Computed values

Within PBEsol, Ca2 Mg1 Se3 (Cc, no. 9) (remark: doubtful) is found to have a directionally averaged hole effective mass (harmonic mean) of 4.341 m₀.
Within r2SCAN, SrAsH (P21/m) is found to have a directionally averaged hole effective mass (harmonic mean) of 0.294 m₀.